[HSE06+SOC] strontium calcium arsenide (Sr₂CaAs₂) (#72), negative charge carriers (e⁻): Seebeck coefficient at 300 K (doping 1e+18 per cm³) = -290 μV/K, Seebeck coefficient at 300 K (doping 1e+19 per cm³) = -119 μV/K, Seebeck coefficient at 300 K (doping 1e+20 per cm³) = -62 μV/K, Seebeck coefficient at 300 K (doping 1e+21 per cm³) = -40 μV/K